{"formula": "Mn2CoGa", "sg": "Imm2", "xc": "r2SCAN+DMFT at 600 K with a fixed double counting, paramagnetic, with an assumed rate for phonons", "dc resistivity ρ at T = 600 K (DMFT) [μΩ·cm]": 173, "thermopower at 600 K from DMFT [μV/K]": -4.4}
{"formula": "Fe6Ga6Hf", "sg": "Immm", "xc": "r2SCAN+DMFT at 600 K with a fixed double counting, paramagnetic, with an assumed rate for phonons", "dc resistivity ρ at T = 600 K (DMFT) [μΩ·cm]": 142}
{"formula": "antiperovskite CCo3Sn", "xc": "r2SCAN+DMFT at 600 K with a fixed double counting, paramagnetic, with an assumed rate for phonons", "remark": "with mostly assumed scattering", "dc resistivity ρ at T = 600 K (DMFT) [μΩ·cm]": 91, "thermopower at 600 K from DMFT [μV/K]": -41.2}
{"formula": "MnTi3", "sg": "Fm-3m", "case": "double counting: fixed, bands: r2scan, kelvin: 600", "xc": "r2SCAN+DMFT at 600 K with a fixed double counting, paramagnetic, with an assumed rate for phonons", "remark": "with mostly assumed scattering", "dc resistivity ρ at T = 600 K (DMFT) [μΩ·cm]": 34, "thermopower at 600 K from DMFT [μV/K]": -2.4}
{"formula": "Mn6ScSn6", "sg": "P6/mmm", "xc": "r2SCAN+DMFT at 600 K with a fixed double counting, paramagnetic, with an assumed rate for phonons", "dc resistivity ρ at T = 600 K (DMFT) [μΩ·cm]": 227, "thermopower at 600 K from DMFT [μV/K]": -3.5}
{"formula": "Fe2HoSi2", "sg": "I4/mmm", "xc": "r2SCAN+DMFT at 600 K with a fixed double counting, paramagnetic, with an assumed rate for phonons", "dc resistivity ρ at T = 600 K (DMFT) [μΩ·cm]": 99}
{"formula": "hexagonal Mn3Ge", "sg": "P63/mmc", "xc": "r2SCAN+DMFT at 600 K with a fixed double counting, paramagnetic, with an assumed rate for phonons", "dc resistivity ρ at T = 600 K (DMFT) [μΩ·cm]": 175, "thermopower at 600 K from DMFT [μV/K]": 4.3}
{"formula": "C14 Laves phase Fe2Ta", "xc": "r2SCAN+DMFT at 600 K with a fixed double counting, paramagnetic, with an assumed rate for phonons", "remark": "with mostly assumed scattering", "dc resistivity ρ at T = 600 K (DMFT) [μΩ·cm]": 83}
{"formula": "Fe4Ni3", "sg": "P-1", "xc": "r2SCAN+DMFT at 600 K with a fixed double counting, paramagnetic, with an assumed rate for phonons", "dc resistivity ρ at T = 600 K (DMFT) [μΩ·cm]": 76, "thermopower S (DMFT, PM phase, 600 K) [μV/K]": 0.0}
{"formula": "Co15Ga2Pr2", "sg": "R-3m", "xc": "r2SCAN+DMFT at 600 K with a fixed double counting, paramagnetic, with an assumed rate for phonons", "dc resistivity ρ at T = 600 K (DMFT) [μΩ·cm]": 87}
{"formula": "Ga5Mn2", "sg": "P4/mbm", "xc": "r2SCAN+DMFT at 600 K with a fixed double counting, paramagnetic, with an assumed rate for phonons", "dc resistivity ρ at T = 600 K (DMFT) [μΩ·cm]": 159, "thermopower S (DMFT, PM phase, 600 K) [μV/K]": -3}
{"formula": "Co7Fe9", "sg": "Pm-3m", "xc": "r2SCAN+DMFT at 600 K with a fixed double counting, paramagnetic, with an assumed rate for phonons", "dc resistivity ρ at T = 600 K (DMFT) [μΩ·cm]": 80, "thermopower at 600 K from DMFT [μV/K]": -1.9}
{"formula": "Fe5Co6Si", "sg": "Immm", "xc": "r2SCAN+DMFT at 600 K with a fixed double counting, paramagnetic, with an assumed rate for phonons", "dc resistivity ρ at T = 600 K (DMFT) [μΩ·cm]": 124, "thermopower S (DMFT, PM phase, 600 K) [μV/K]": -15}
{"formula": "Ge2MnNi3", "sg": "P2_1/m", "case": "double counting: fixed, bands: r2scan, kelvin: 600", "xc": "r2SCAN+DMFT at 600 K with a fixed double counting, paramagnetic, with an assumed rate for phonons", "dc resistivity ρ at T = 600 K (DMFT) [μΩ·cm]": 147, "thermopower at 600 K from DMFT [μV/K]": 0.9}
{"formula": "Bi3O11Ru3", "sg": "Pn-3", "xc": "r2SCAN+DMFT at 600 K, paramagnetic, with an assumed rate for phonons", "dc resistivity ρ at T = 600 K (DMFT) [μΩ·cm]": 496}
{"formula": "Fe5B2", "sg": "C2/c", "case": "double counting: fixed, bands: r2scan, kelvin: 600", "xc": "r2SCAN+DMFT at 600 K with a fixed double counting, paramagnetic, with an assumed rate for phonons", "dc resistivity ρ at T = 600 K (DMFT) [μΩ·cm]": 95}
{"formula": "B6Co21Mn2", "sg": "Fm-3m", "xc": "r2SCAN+DMFT at 600 K with a fixed double counting, paramagnetic, with an assumed rate for phonons", "dc resistivity ρ at T = 600 K (DMFT) [μΩ·cm]": 79, "thermopower S (DMFT, PM phase, 600 K) [μV/K]": -5}
{"formula": "Mn12Os17", "sg": "I-43m", "xc": "r2SCAN+DMFT at 600 K with a fixed double counting, paramagnetic, with an assumed rate for phonons", "dc resistivity ρ at T = 600 K (DMFT) [μΩ·cm]": 60, "thermopower at 600 K from DMFT [μV/K]": -8.1}
{"formula": "Co4Fe", "sg": "I4/m", "case": "double counting: fixed, bands: r2scan, kelvin: 600", "xc": "r2SCAN+DMFT at 600 K with a fixed double counting, paramagnetic, with an assumed rate for phonons", "dc resistivity ρ at T = 600 K (DMFT) [μΩ·cm]": 29}
{"formula": "Al8CaFe4", "sg": "I4/mmm", "xc": "r2SCAN+DMFT at 600 K with a fixed double counting, paramagnetic, with an assumed rate for phonons", "dc resistivity ρ at T = 600 K (DMFT) [μΩ·cm]": 87}
{"formula": "Fe2Ni8Ge", "sg": "C2/m", "xc": "r2SCAN+DMFT at 600 K with a fixed double counting, paramagnetic, with an assumed rate for phonons", "dc resistivity ρ at T = 600 K (DMFT) [μΩ·cm]": 92, "thermopower S (DMFT, PM phase, 600 K) [μV/K]": 6}
{"formula": "Heusler Co2FeGa", "xc": "r2SCAN+DMFT at 600 K with a fixed double counting, paramagnetic, with an assumed rate for phonons", "dc resistivity ρ at T = 600 K (DMFT) [μΩ·cm]": 201, "thermopower S (DMFT, PM phase, 600 K) [μV/K]": -18}
{"formula": "Co5Ru3", "sg": "Cmmm", "xc": "r2SCAN+DMFT at 600 K with a fixed double counting, paramagnetic, with an assumed rate for phonons", "remark": "with mostly assumed scattering", "dc resistivity ρ at T = 600 K (DMFT) [μΩ·cm]": 22}
{"formula": "FeIr", "sg": "P-6m2", "xc": "r2SCAN+DMFT at 600 K with a fixed double counting, paramagnetic, with an assumed rate for phonons", "dc resistivity ρ at T = 600 K (DMFT) [μΩ·cm]": 31}